Sm(SeO3)Cl in Pnma
functional: r²SCAN
vibrational free energy (50 K): 55 meV/atom
vibrational free energy (100 K): 51 meV/atom
vibrational free energy (200 K): 36 meV/atom
vibrational free energy (298 K): 11 meV/atom
vibrational free energy (600 K): -102 meV/atom
vibrational free energy (1000 K): -307 meV/atom

Cl$_6$CuSr$_2$ in P2$_1$/c, no. 14
functional: r²SCAN+rVV10
mean on site force constant (Sr): 73 N/m
mean on site force constant (Cu): 115 N/m
mean on site force constant (Cl): 66 N/m